A surface Mg atom (bonded to 5 O; 2.2 Å below the adsorbate-free surface's top heavy atom) beside intact adsorbed ZrCl4 on bare MgO(100) surface (θ = 0.71 nm⁻²) was studied in r²SCAN ΔSCF on r²SCAN+rVV10 geometries (remark: its lab check passed, but had no case like this; its calibration, in a metal, may not carry over; a bond of the surface opens), where its Mg 2p3/2 binding energy (referenced to the vacuum level of the adsorbate-free surface, calibrated to one measured line) equals 53.63 eV.